## diamond cubic Si in Fd-3m, Tc on Si's site, charge 0, spin 1/2, about D2d symmetry, nucleus: Tc with 4 Si at 2.37 Å, part of the defect and with the most spin
r2SCAN on HSE06 geometries results
remark: transition-metal guests' couplings missed their lab check; the orbital term is left out, and may be large
isotropic ⁹⁹Tc hyperfine coupling a: -122 MHz
axial ⁹⁹Tc hyperfine coupling b (A∥ = a + 2b): 73.2 MHz